Computed values

diamond cubic Si (space group Fd-3m), interstitial Zn, net spin 1 μB at charge +1 and 0 μB at charge 0; HISS; total mass-weighted distortion ΔQ (+1/0): 0.26 amu^½ Å; maximum displacement of any atom between the q = +1 and q = 0 geometries: 0.01 Å